DFT results

Ge4Sn4S2Te5Se (P2/m), +1.5% (001) biaxial strain by DFT (r2SCAN) => energy relative to the unstrained cell 2.871 meV/atom, mean in-plane stress, positive in tension 1.203 GPa
Mg-Pt-Ag compound Mg4Pt2Ag (R-3m), -0.8% (0001) biaxial strain by PET-OMat-S (machine-learned potential) => energy relative to the unstrained cell 1.137 meV/atom, mean in-plane stress, positive in tension -1.242 GPa
Sc-Ti-Ni-Pd compound Sc2Ti2Ni7Pd5 (I-42m), -1.5% (001) biaxial strain by MACE-MPA-0 (machine-learned potential) => energy relative to the unstrained cell 4.854 meV/atom, mean in-plane stress, positive in tension -3.844 GPa
zirconium telluride ZrTe5 (Cmcm), [001] axis strained uniaxially by +1.5% by rev-vdW-DF2 => energy relative to the unstrained cell 1.444 meV/atom, uniaxial stress, positive in tension 0.805 GPa
titanium molybdenum tantalum silicide TiMo2TaSi4 (Pmm2), +2.4% (100) biaxial strain by SevenNet-0 (machine-learned potential) => energy relative to the unstrained cell 11.33 meV/atom, mean in-plane stress, positive in tension 4.584 GPa
ordered AlAs0.75Sb0.25 (R3m), [0001] axis strained uniaxially by -2% by GFN1-xTB (tight binding) => energy relative to the unstrained cell 2.599 meV/atom, uniaxial stress, positive in tension -1.829 GPa
SiSn (P4122), +5.4% shear strain between [100] and [001] by SG4 => energy relative to the unstrained cell 8.896 meV/atom, shear stress 2.015 GPa
Mg-Au-Ag compound MgAu5Ag2 (I4/mmm), +1.5% (100) biaxial strain, out-of-plane dimension fixed by EAM (force field) => energy relative to the unstrained cell 6.165 meV/atom, mean in-plane stress, positive in tension 3.639 GPa
Sc-Ag-Mg-Al compound Sc4Ag2MgAl (R-3m), +2.25% axial strain along [11-20] at fixed cross-section by PET-OMat-S (machine-learned potential) => energy relative to the unstrained cell 3.885 meV/atom, uniaxial stress, positive in tension 2.592 GPa
V2AlC MAX phase (P63/mmc), -0.8% biaxial strain in the (11-20) plane by PET-MAD-S 1.6 (machine-learned potential) => energy relative to the unstrained cell 1.801 meV/atom, mean in-plane stress, positive in tension -3.112 GPa
V-Al compound V3Al (Pm-3n), +1% (001) biaxial strain by SevenNet-l3i5 (machine-learned potential) => energy relative to the unstrained cell -10.85 meV/atom, mean in-plane stress, positive in tension -3.784 GPa
ruthenium iridium oxide RuIrO4 (Pmn21), +1.2% (001) biaxial strain by DFT (LDA) => energy relative to the unstrained cell 3.051 meV/atom, mean in-plane stress, positive in tension 3.929 GPa
Fr-Rb-Cu compound Fr3RbCu4 (Pmmm), -1% (001) biaxial strain by r2SCAN+rVV10+SOC => energy relative to the unstrained cell 0.629 meV/atom, mean in-plane stress, positive in tension -0.271 GPa
CdTl4P4Se (R3m), +3.6% axial strain along [1-100] at fixed cross-section by BEEF-vdW => energy relative to the unstrained cell 8.043 meV/atom, uniaxial stress, positive in tension 2.421 GPa
magnesium tantalum oxide MgTa2O6 (P42/mnm), [110] axis strained uniaxially by -1.5% by PET-OMat-S (machine-learned potential) => energy relative to the unstrained cell 2.860 meV/atom, uniaxial stress, positive in tension -5.265 GPa
Ni-Ag-In compound NiAg5In4 (C2/m), +2.4% (001) biaxial strain by PET-OMat-S (machine-learned potential) => energy relative to the unstrained cell 5.888 meV/atom, mean in-plane stress, positive in tension 1.802 GPa
Fe-Co compound FeCo7 (Fm-3m), +1% (001) biaxial strain by DFT (PBEsol) => energy relative to the unstrained cell 1.741 meV/atom, mean in-plane stress, positive in tension 2.638 GPa
HgIn4Sb4Se (R3m), [11-20] axis strained uniaxially by +0.8% by PET-OMat-S (machine-learned potential) => energy relative to the unstrained cell 0.292 meV/atom, uniaxial stress, positive in tension 0.347 GPa
alpha-As2Te3 (C2/m), [001] axis strained uniaxially by +3% by rev-vdW-DF2 => energy relative to the unstrained cell 2.813 meV/atom, uniaxial stress, positive in tension 1.071 GPa
rubidium potassium zinc phosphide Rb2K2ZnP2 (R-3m), +3.6% axial strain along [1-100] at fixed cross-section by DFT (PBEsol) => energy relative to the unstrained cell 3.730 meV/atom, uniaxial stress, positive in tension 0.946 GPa
ordered Mg1.75Cd0.25Si (P-43m), under +1.5% shear between [110] and [001] by PET-OMat-S (machine-learned potential) => energy relative to the unstrained cell 0.623 meV/atom, shear stress 0.612 GPa
Ca-Sn-Bi compound CaSn2Bi2 (R-3m), -3% (10-10) biaxial strain, out-of-plane dimension fixed by PET-OMAD-S (machine-learned potential) => energy relative to the unstrained cell 16.39 meV/atom, mean in-plane stress, positive in tension -3.001 GPa
LiAs3O8 (C2/m), +1.5% (001) biaxial strain by DFT (r2SCAN) => energy relative to the unstrained cell 3.656 meV/atom, mean in-plane stress, positive in tension 3.721 GPa
NbSn2S2Se4 (P3m1), +2.4% biaxial strain in the (0001) plane by r2SCAN+D3(BJ) (remark: doubtful) => energy relative to the unstrained cell 11.50 meV/atom